## BH3 adsorbed on Rh(111) precovered with 1.9 acac per nm², 1.57 nm² cell, acac: acetylacetonate
r²SCAN+rVV10//rev-vdW-DF2 results
remark: the same calculation in rev-vdW-DF2 missed its lab check on clean surfaces; the slab's lower magnetic state isn't used
adsorption energy (negative if bound): -2.85 eV

## the gas-phase reaction Ru(MeCp)2 → Ru(MeCp) + MeCp
PBE0-D3(BJ) results
shortest Ru-C distance to the leaving ligand in the reactant: 2.168 Å
longest Ru-C distance to the leaving ligand in the reactant: 2.176 Å
total Wiberg-Mayer bond order to the leaving ligand: 1.71
Bader charge on the leaving ligand in the reactant: -0.30 e
electronic dissociation energy to unrelaxed fragments: 616 kJ/mol

## gaseous GeF(NH2)3, name: triaminofluorogermane
binary-encounter-Bethe (BEB) theory on Hartree-Fock orbitals with an ωB97M-V threshold results
remark: not checked against measurements
total electron-impact ionization cross section at 12 eV: 0.519 Å²
total electron-impact ionization cross section at 15 eV: 1.45 Å²
total electron-impact ionization cross section at 20 eV: 3.47 Å²
total electron-impact ionization cross section at 30 eV: 7.01 Å²
total electron-impact ionization cross section at 50 eV: 10.3 Å²
total electron-impact ionization cross section at 70 eV: 11.2 Å²

## clean W(110) surface, reaction [C4H12NSi]* + Zr(NMe2)4 → NMe2* + [C4H12NSi]Zr(NMe2)3* (Zr(NMe2)4 = tetrakis(dimethylamido)zirconium) at a full inhibitor layer of bis(dimethylamino)dimethylsilane (bound by SiMe2(NMe2)2 → SiC4H12N* + C2H6N*; 1.3 per nm²), 1.48 nm² supercell
r²SCAN+rVV10 results
remark: not checked against measurements; from a constrained structure, not a true saddle
transition-state energy (relative to the separated reactants): 2.12 eV
activation barrier (from the adsorbed state): 2.92 eV

## (10-14)-oriented MnCl2 surface, reaction Mn* + 2 Cl* + 2 Hacac(g) → Mn vacancy + Mn(acac)2(g) + 2 HCl(g) at a top Mn atom (originally bonded to 5 Cl), 1.58 nm² surface cell
HSE06-D3(BJ)//r²SCAN+rVV10 results
remark: r2SCAN+rVV10 missed its lab check on which materials etch
overall reaction energy per atom removed: 2.92 eV

## low-density amorphous structure of InGaZnO4 at 4.75 grams per cubic centimetre, In atom (neighbours O at 2.09, 2.09, 2.12, 2.13 and 2.23 Å; nearest metal Ga at 2.98 Å; 2.83 Å from the defect) at interstitial H (charge 0; as H on metal; nearest metals Zn at 1.7 Å, In at 2.6 Å, In at 2.8 Å, In at 3.0 Å and Ga at 3.2 Å)
r2SCAN meta-GGA results
remark: a learned potential made the glass; the structure isn't a minimum in HSE06; this method's Ga and In couplings were 30 to 70% too small in two measured radicals; the isotropic part lacks core polarization; this form is never the stable one in HSE06
isotropic ¹¹⁵In hyperfine coupling: -38.9 MHz
principal ¹¹⁵In hyperfine value (smallest in size): -37.2 MHz
principal ¹¹⁵In hyperfine value (middle in size): -38.7 MHz
principal ¹¹⁵In hyperfine value (largest in size): -40.8 MHz

## reaction CN* → C* + N* on Ni-terminated δ-Ni2Si(100) (axes b < a < c)
rev-vdW-DF2 results
remark: the surface itself rearranges; a much lower path may exist
C-N distance in the transition state (breaking bond): 1.94 Å
magnitude of the transition state's imaginary frequency (rigid slab): 152 cm-1
net Bader charge on the adsorbate in the transition state: -1.99 e
zero-point correction to the forward barrier: -0.05 eV

## bare GaN(000-1)-2×2 surface with Ga adatoms, reaction H2O(g) → OH* + H* (dissociative adsorption; OH goes to the Ga adatom and H to the N rest atom) at an adatom and the nearest rest atom (bare Ga and bare N), 1.05 nm² surface cell
r²SCAN+rVV10 results
remark: this method missed its lab check on barriers; no saddle was found
activation barrier (from the start of the path): 0.00 eV

## the second transition state in the aqueous oxidation of the Si-Si bond of Si(OH)-Si at a corner of a ten-atom cage cut from silicon and capped with H, as on a (111) face (a cluster model of silicon) by peracetic acid, 3 further explicit waters, etchant at 1 mol/L, multistep oxidation; at this point: Si-O forms, Si-Si breaks and O-O breaks
B3LYP-D4/C-PCM results
Si-Si distance (bond to the leaving group): 2.433 Å
magnitude of the imaginary frequency: 390 cm-1

## InO(OH)(g) dissociating to InO(g) and OH(g)
ωB97M-V//ωB97X-D3(BJ) results
remark: not checked against measurements
bond dissociation energy at 0 K: 2.87 eV

## near-interfacial H_i defect in the SiO2-on-4H-SiC(1-100) structure, 0.1 Å into the 4H-SiC from interface 1, bonded to 1 O at charge +1, bonded to 1 O at charge -1
HSE06 hybrid DFT results
remark: one site in one model
net spin moment (charge state 0): 1 μB
length of the H atom's shortest bond, to C (charge state 0): 1.097 Å
intrinsic atomic orbital (IAO) charge of the H atom (charge state 0): 0.21 e
largest Hirshfeld spin of one atom, on Si (charge state 0): 0.62 μB

## IrAl(110) slab, Al/Ir-terminated, with adsorbed atomic I
r²SCAN+rVV10//rev-vdW-DF2 results
remark: the same calculation in rev-vdW-DF2 missed its lab check
adsorption energy (negative if bound): -3.08 eV
formation energy (against HI(g) and H2(g)): -1.99 eV